Calculated properties

## Mo2S3Se (P3m1, No. 156)
rev-vdW-DF2 results
theoretical smallest direct gap: 1.215 eV

## CdHgS2 (P-4m2)
LDA (VWN) results
remark: doubtful: the gap is so narrow that the bands may be crossed or inverted
theoretical smallest direct gap: 0.062 eV

## InB2N3 (P3m1, No. 156), -3.6% axial strain along [0001] at fixed cross-section
HSEsol results
theoretical smallest direct gap: 1.383 eV

## ZrSiO4 (F-43m), on the lattice of GeSiO4
GGA-PBEsol results
remark: doubtful
theoretical smallest direct gap: 5.167 eV

## HgZn4S3Se2 (R3m, No. 160)
HSE results
theoretical smallest direct gap: 1.936 eV

## Ga8P5As3 (Pm), +0.5% biaxial strain in the (100) plane
GGA-PBE results
theoretical smallest direct gap: 0.883 eV

## SrCaAsI (Pmm2, No. 25), constrained to the SrCaPI lattice
r²SCAN+D3(BJ)-ATM results
theoretical smallest direct gap: 1.492 eV

## BiSbS3 (C2, No. 5), biaxially strained by +3.6% in the (100) plane
HSE results
theoretical smallest direct gap: 2.115 eV

## ZrPtS4 (C2/m, No. 12), uniaxial [001] strain of +0.8%
rVV10 results
theoretical smallest direct gap: 0.698 eV

## SnGe4S4Se (R3m, No. 160)
rev-vdW-DF2 results
theoretical smallest direct gap: 0.354 eV

## wurtzite SiGe (P6_3mc, No. 186)
HSE results
theoretical smallest direct gap: 1.004 eV

## MgHgS10 (C2/m, No. 12)
GLLB-SC results
theoretical smallest direct gap: 0.764 eV

## InGaO3 (R3c, No. 161)
GW (G₀W₀@PBEsol) results
theoretical smallest direct gap: 3.213 eV
expt.: InGaO3 (β-Ga2O3 type, C2/m): band gap = 3.3 eV (approximate)

## InAlAsP (Pmm2, No. 25), uniaxial [100] strain of -1%
PBE0@PBE results
theoretical smallest direct gap: 2.205 eV

## BaSc2ZrO6 (R32)
HSEsol results
theoretical smallest direct gap: 4.437 eV

## In3GaO6 (R3, No. 146), uniaxial [0001] strain of -2.4%
vdW-DF-cx results
theoretical smallest direct gap: 1.290 eV